Within r2SCAN meta-GGA, an In atom (bonded to 4 O; 3.97 Å from the defect) at an O vacancy holding one H (charge +1; as H on metal; the missing O was bonded to 2 Ga and 1 Zn; nearest metals Ga at 1.8 Å, Ga at 2.1 Å, Zn at 2.7 Å, In at 3.6 Å and In at 3.9 Å) in amorphous InGaZnO4 of low density (5.24 g/cm³) (remark: such values missed their lab check, which had only other elements; a learned potential made the glass) is found to have a C_Q(¹¹⁵In) of 282 MHz and a quadrupolar asymmetry of 0.51.